First-principles data

Ag12SiGeS2O16 (I-4m2)
functional: N12
remark: doubtful: it includes the strain energy of another functional's geometry
E_f: -0.85 eV/atom